Computed values

(0001) surface of AlN, hydrogen-terminated away from the reaction site, reaction NH3(g) + C2H5* → NH2* + C2H6(g) (exchange with a surface group; the molecule's H atom bonds to the surface group's C atom, and the rest of the molecule stays on the surface) at a surface Al atom, three-quarters of the surface atoms H-terminated, an adjacent Al among them, A = 1.00 nm² per cell | transition-state theory on rev-vdW-DF2//r2SCAN+rVV10 (remark: not checked against measurements; a higher saddle may lie on the way; the barrier may be largely the molecule's release from another site) | log₁₀ of the first-order rate constant for reaction from the adsorbed state, in s⁻¹, at 1100 °C 8.6 | log₁₀ of the first-order rate constant for reaction from the adsorbed state, in s⁻¹, at 1350 °C 9.3 | log₁₀ of the first-order rate constant for reaction from the adsorbed state, in s⁻¹, at 1600 °C 9.8
otherwise clean Si(001)-2×1, with its top layer of Ge, reaction BCl* → B* + Cl* (decomposition of an adsorbed fragment; the group's Cl moves to a surface Ge atom that is two bonds from its site) bridging the two atoms of one dimer (Ge and Ge), 2.36 nm² cell | transition-state theory on RPBE//r2SCAN+rVV10 (remark: r2SCAN+rVV10 missed its lab check on barriers; a state with two lone dangling bonds may have a lower, spin-polarized form; the reference surface isn't in its lowest form) | barrier-crossing rate constant at 400 °C expressed as log10(k/s⁻¹) 1.0 | barrier-crossing rate constant at 600 °C expressed as log10(k/s⁻¹) 3.5 | barrier-crossing rate constant at 800 °C expressed as log10(k/s⁻¹) 5.1 | barrier-crossing rate constant at 1000 °C expressed as log10(k/s⁻¹) 6.2